{"compound": "Tl₂Si₂O₅", "space_group": "#202", "system": "(100) facet", "method": "r2SCAN meta-GGA", "surface energy γ [J/m²]": 0.2}
{"compound": "Li₂MgCrRe₂B₆P₁₂", "space_group": "#36", "system": "(110) facet, spin-unpolarized", "method": "r2SCAN meta-GGA", "surface energy γ [J/m²]": 1.9}
{"compound": "CaIn₂S₄ (calcium indium sulfide)", "space_group": "#227", "system": "(100) facet", "method": "r2SCAN meta-GGA", "remark": "may be polar", "surface energy γ [J/m²]": 0.7}
{"compound": "rock-salt protactinium carbide", "system": "(100) facet", "method": "r2SCAN meta-GGA", "surface energy γ [J/m²]": 1.4}
{"compound": "TiAl7", "space_group": "P4/nmm", "system": "(001) surface", "method": "r2SCAN meta-GGA", "surface energy γ [J/m²]": 1.0}
{"compound": "MgSi11C11", "space_group": "P3m1", "system": "(11-21) surface", "method": "DFT (PBEsol)", "remark": "may be polar", "surface energy γ [J/m²]": 3.1}
{"compound": "Pd-Ag compound PdAg", "space_group": "#194", "system": "(0001) facet", "method": "r2SCAN meta-GGA", "surface energy γ [J/m²]": 1.3}
{"compound": "lanthanum manganese boride LaMnB₄", "space_group": "#65", "system": "(010) facet", "method": "r2SCAN meta-GGA", "surface energy γ [J/m²]": 2.1}
{"compound": "alpha-zirconium tungstate", "system": "(111) facet", "method": "r2SCAN meta-GGA", "surface energy γ [J/m²]": 0.6}
{"compound": "TlAuGeTe₃", "space_group": "#63", "system": "(131) facet", "method": "r2SCAN meta-GGA", "surface energy γ [J/m²]": 0.1}
{"compound": "Al₂GeSe", "space_group": "#122", "system": "(211) facet", "method": "r2SCAN meta-GGA", "surface energy γ [J/m²]": 0.8}
{"compound": "lithium silver antimonide Li₅AgSb₂", "space_group": "#115", "system": "(100) facet", "method": "r2SCAN meta-GGA", "surface energy γ [J/m²]": 0.6}
{"compound": "bismuth iridium sulfide BiIr₃S₆", "space_group": "#163", "system": "(0001) facet", "method": "r2SCAN meta-GGA", "remark": "may be polar", "surface energy γ [J/m²]": 0.7}
{"compound": "NF₃ (trifluoramine)", "space_group": "#203", "system": "(201) facet", "method": "r2SCAN+rVV10", "remark": "perhaps lowered by a distortion", "surface energy γ [J/m²]": 0.0}
{"compound": "Sc₂SiBSe", "space_group": "#194", "system": "(202̄3) facet", "method": "r2SCAN meta-GGA", "surface energy γ [J/m²]": 1.2}
{"compound": "Au-Ga compound AuGa", "space_group": "#62", "system": "(110) facet", "method": "DFT (PBEsol)", "surface energy γ [J/m²]": 0.9}